ferroelectric orthorhombic zirconium oxide, Mo replacing Zr (Mo_Zr)
functional: HSE06 hybrid DFT
nearest-neighbour Mo–O distance, charge state -1: 2.06 Å
off-center distance of the Mo dopant, charge state -1: 0.28 Å
nearest-neighbour Mo–O distance, charge state -2: 2.08 Å
off-center distance of the Mo dopant, charge state -2: 0.46 Å
nearest-neighbour Mo–O distance, charge state -3: 2.06 Å
off-center distance of the Mo dopant, charge state -3: 0.64 Å